Calculations on the YPd₂Sn (111) surface in Fm3̄m with PBEsol yield a specific surface energy of 1.35 J m-2.
Calculations on ZnSnSbAs in Cc with QSGW with the vertex yield an Eg (QSGW with vertex corrections) of 0.55 eV and a minimum direct band gap from QSGW with vertex corrections of 0.55 eV.
With r2SCAN+rVV10, we obtain for CsNa₆Au₂ in P4/mmm a bulk modulus K of 13 GPa.
Calculations on the ScZr₃N (100) surface in Pm3̄m with PBEsol yield a specific surface energy of 1.65 J m-2.
Calculations on Y₁₅Bi₁₆NiO₄₈ in P1 with r2SCAN yield a mass per unit volume of 7.30 g/cc and an E_coh of 5.42 eV per atom.
With r2SCAN+rVV10, we obtain for Bi4TeS5 in Cm a mass per unit volume of 6.70 g/cc, an energy above the convex hull of competing phases of 30 meV atom⁻¹ and an E_coh of 3.20 eV per atom.
With r2SCAN, we obtain for Sc₄Sb₃ in I4̄3d a mean atomic volume of 23.6 Å3/atom.
With r2SCAN+rVV10, we obtain for barium trisulfide (BaS₃) in P4̄2₁m an electron DOS mass of 1.34 mₑ, a DOS effective mass md* for holes of 2.27 mₑ, a smallest vertical gap to the next band up among states near the conduction band edge of 0.07 eV, a m*e along the lightest axis of 0.58 mₑ, a heaviest principal electron mass of 2.50 mₑ and an absolute CBM offset between spin channels of 0.00 eV.
Calculations on NbSeS in R3m with r2SCAN+rVV10 yield a ΔEf of -1.11 eV per atom.
Calculations on CeNiCuGe₂ in P4/nmm with r2SCAN yield a bulk modulus K of 110 GPa.
Calculations on Ti4Zn2N in Fd-3m with r2SCAN+rVV10 yield a bulk modulus K of 159 GPa.
Calculations on a neutral missing Lu atom (VLu) in lanthanum lutetium oxide (LaLuO₃) in Pnma (Lu-rich chemical potentials) with r2SCAN yield an energy of formation of 13.64 eV.
Calculations on Ga16BiAs11P4 in I-42m with r2SCANh yield a mean atomic volume of 22.4 Å3/atom.
With derived from HSE06, and from the study of doping limits (r2SCAN+rVV10, against HSE06's band edges), we obtain for MgHgCd2S4 in I-42m a width of the Fermi-level window between the doping limits of 2.06 eV.
With r2SCAN, we obtain for the SnNb₂Si(PO₄)₆ (011̄2) surface in R3 a specific surface energy of 1.03 J m-2.
With r2SCAN, we obtain for Sc₄CS₂ in R3̄m a largest atomic magnetic moment of 0.33 Bohr magnetons, a μ_0M_s of 0.13 T, an absolute value of the spin polarization at EF of 21 % and a FM stabilisation energy against the most favourable competing order of 7 meV per magnetic atom.